Compound, Space group, Method, Effective mass of electrons [m0]
Pb3HgSTe3, No. 6, GGA-PBEsol, 0.43
BaCaS2O8, No. 148, GGA-PBEsol, 0.49
AlIn2GaO4F4, No. 8, HSE, 0.36
RbCl3, No. 166, r²SCAN, 1.75
Sc2SnS4, C2/m, r²SCAN+SOC, 0.43
La4S2TeSeH4, No. 12, HSE, 0.33
In4AlP5, No. 160, BEEF-vdW, 0.07
CsRbCa2As2, No. 99, r²SCAN, 0.25